DFT results

With r²SCAN, we obtain for rubidium hexafluorozirconate [P-3m1] a mass density of 4.03 g/cc, an energy relative to the most stable decomposition products of -12 meV/atom and an E_coh per atom of 5.04 eV/atom.
With HSE, we obtain for PaCsO3 [P6_3/mmc] a calculated minimum vertical gap between the valence and conduction bands of 4.91 eV.
Calculations on KRbGeF6 [P6_3mc] with HSEsol yield a net spin moment of 0.0 μB per atom.
Calculations on RbSi3As3 [Cmc21] (no spin) with r²SCAN yield a formation enthalpy of -0.3 eV/atom.